First-principles data

vdW-DF2 gives FeSi-type PtAl(001) surface (d_slab = 7.3 Å) a density of states within about 0.2 eV of the Fermi energy of 0.345 states/eV per atom.

r2SCAN+D3(BJ)-ATM predicts that Ti₈Ta(110) surface (I4/mmm, tetragonal) (d_slab = 18.4 Å) has a theoretical VBM–CBM gap of 0.00 eV.

GGA-PBEsol predicts that an In_Cd center (site 2 of 2) in CdZn₂S₃ (Cm, monoclinic) (site fraction 1/6) has an energy of substitution of 1.17 eV.

r²SCAN gives Mg₃Hf₂ZrN₆ (C2/m, monoclinic) a bulk elastic modulus of 199 GPa.

GGA-PBEsol gives PbSnSSe (Cm, monoclinic) a theoretical smallest direct gap of 0.603 eV.

r²SCAN predicts that Sc₈BiSb₃S₄ (Fmm2, orthorhombic) has a density of 4.993 g/cm3, an average nearest-neighbor distance of 2.721 Å, a unit-cell edge length a of 7.826 Å, a b lattice parameter of 13.09 Å, a cell parameter along the c axis of 13.79 Å and a mean separation ⟨d⟩ between antimony and its 6 closest neighbors of 2.910 Å.

sX-LDA predicts that MgCd₂O₃(100) surface (Cmc2₁, orthorhombic) (d_slab = 15.8 Å) has a theoretical VBM–CBM gap of 2.13 eV.

r²SCAN predicts that Y₂LuScS₆ (C2/m, monoclinic) has a lowest photon energy hν with α ≥ 10 μm⁻¹ of 2.961 eV, a reflectance R at λ = 589 nm of 25.84 %, a n at 589 nm of 3.059, an extinction coefficient at 589 nm of 0.154, a n at 193 nm of 2.071 and an extinction coefficient at 193 nm of 1.954.